DFT results

| formula | case | method | remark | core-level Cl 2p3/2 binding-energy shift (relative to Cl bonded to Si in gaseous SiMe2Cl2, after adding the adsorbate-free surface's work function) [eV] |
|---|---|---|---|---|
| clean C54-TiSi2(001) | Cl atom (in C2H6ClSi; bonded to Si, and to Ti of the surface) of reacted SiMe2Cl2 (split into C2H6ClSi (on Si and Ti) and Cl (on Ti)), 0.64 nm⁻² coverage | PBEsol ΔSCF on r2SCAN+rVV10 geometries | not checked against measurements; the thin slab distorts; the surface is metastable, as it has a lower form; other products may be lower | -1.96 |